First-principles data

## tetragonal SrCa2RhIn (space group P4/mmm)
r²SCAN results
optical dielectric constant (real part, 633 nm): -0.22
imaginary part of the dielectric function at 633 nm: 11

## orthorhombic AcPt2Pb (space group Pmma)
r²SCAN results
optical dielectric constant (real part, 633 nm): -3.4
imaginary part of the dielectric function at 633 nm: 21

## tetragonal Ga3Bi (space group P4mm)
r²SCAN results
optical dielectric constant (real part, 633 nm): -21
imaginary part of the dielectric function at 633 nm: 45

## tetragonal ZrAgAl2 (space group P4/mmm)
r²SCAN results
optical dielectric constant (real part, 633 nm): 4.5
imaginary part of the dielectric function at 633 nm: 14

## orthorhombic HfTiIr (space group Imma)
r²SCAN results
optical dielectric constant (real part, 633 nm): 0.29
imaginary part of the dielectric function at 633 nm: 26

## tetragonal Ba2Au2In (space group P4/mbm)
r²SCAN results
optical dielectric constant (real part, 633 nm): -1.1
imaginary part of the dielectric function at 633 nm: 9.2

## tetragonal Mn4NiIrAl2 (space group P-4m2)
r²SCAN results
optical dielectric constant (real part, 633 nm): 3.9
imaginary part of the dielectric function at 633 nm: 18

## orthorhombic YPd4Au3 (space group Pmma)
r²SCAN results
optical dielectric constant (real part, 633 nm): -4.1
imaginary part of the dielectric function at 633 nm: 18

## hexagonal BaLa2Zn6 (space group P6/mmm)
r²SCAN results
optical dielectric constant (real part, 633 nm): -7.7
imaginary part of the dielectric function at 633 nm: 15

## La4CO3 (space group P2/c)
r²SCAN results
optical dielectric constant (real part, 633 nm): 0.45
imaginary part of the dielectric function at 633 nm: 3.8

## orthorhombic CaPd6Pt6 (space group Immm)
r²SCAN results
optical dielectric constant (real part, 633 nm): -13
imaginary part of the dielectric function at 633 nm: 18

## tetragonal Sc4ZrIn5 (space group P4/mmm)
r²SCAN results
optical dielectric constant (real part, 633 nm): 4.5
imaginary part of the dielectric function at 633 nm: 18

## CaCu3Ga4 (space group P4/mmm)
r²SCAN results
optical dielectric constant (real part, 633 nm): -13
imaginary part of the dielectric function at 633 nm: 16

## NiInSn (space group F-43m)
r²SCAN results
optical dielectric constant (real part, 633 nm): 13
imaginary part of the dielectric function at 633 nm: 20

## hexagonal CaNb6Sn6 (space group P6/mmm)
r²SCAN results
optical dielectric constant (real part, 633 nm): 1.8
imaginary part of the dielectric function at 633 nm: 19

## Ca2RuIr3Si4 (space group P-4m2)
r²SCAN results
optical dielectric constant (real part, 633 nm): -1.9
imaginary part of the dielectric function at 633 nm: 19

## Y2MgAu3Al4 (space group P-4m2)
r²SCAN results
optical dielectric constant (real part, 633 nm): -0.07
imaginary part of the dielectric function at 633 nm: 12

## monoclinic Ca3Pd2Si4 (space group C2/m)
r²SCAN results
optical dielectric constant (real part, 633 nm): 1.9
imaginary part of the dielectric function at 633 nm: 11

## rhombohedral NiPd2Sn4 (space group R-3m)
r²SCAN results
optical dielectric constant (real part, 633 nm): -4.9
imaginary part of the dielectric function at 633 nm: 24

## monoclinic Mg2Ag8Sn (space group C2/m)
r²SCAN results
optical dielectric constant (real part, 633 nm): -17
imaginary part of the dielectric function at 633 nm: 9.8

## tetragonal Ti3Rh4Au (space group P4/mmm)
r²SCAN results
optical dielectric constant (real part, 633 nm): 7.5
imaginary part of the dielectric function at 633 nm: 34

## orthorhombic MgIn4Sn3 (space group Immm)
r²SCAN results
optical dielectric constant (real part, 633 nm): -35
imaginary part of the dielectric function at 633 nm: 21

## triclinic ScTaNb4 (space group P-1)
r²SCAN results
optical dielectric constant (real part, 633 nm): -11
imaginary part of the dielectric function at 633 nm: 19

## rhombohedral CaCu6Ga12 (space group R-3m)
r²SCAN results
optical dielectric constant (real part, 633 nm): -31
imaginary part of the dielectric function at 633 nm: 31

## tetragonal MgHfZr2C (space group P4/mmm)
r²SCAN results
optical dielectric constant (real part, 633 nm): 4.0
imaginary part of the dielectric function at 633 nm: 18

## YAu2Sn2 (space group P21/m)
r²SCAN results
optical dielectric constant (real part, 633 nm): -4.3
imaginary part of the dielectric function at 633 nm: 23

## tetragonal La10Ga5Br4 (space group I4/mcm)
r2SCAN+rVV10 results
optical dielectric constant (real part, 633 nm): 1.3
imaginary part of the dielectric function at 633 nm: 19

## Y2GaSn (space group Amm2)
r²SCAN results
optical dielectric constant (real part, 633 nm): 7.2
imaginary part of the dielectric function at 633 nm: 13

## hexagonal Zr6NiBi2 (space group P-62m)
r²SCAN results
optical dielectric constant (real part, 633 nm): 3.9
imaginary part of the dielectric function at 633 nm: 20

## orthorhombic Sc3P (space group Pnma)
r²SCAN results
optical dielectric constant (real part, 633 nm): -1.2
imaginary part of the dielectric function at 633 nm: 15

## cubic K2LuIrO6 (space group Fm-3m)
r²SCAN results
optical dielectric constant (real part, 633 nm): 3.4
imaginary part of the dielectric function at 633 nm: 10

## tetragonal Pd4Ag4Au (space group I4/mmm)
r²SCAN results
optical dielectric constant (real part, 633 nm): -6.7
imaginary part of the dielectric function at 633 nm: 18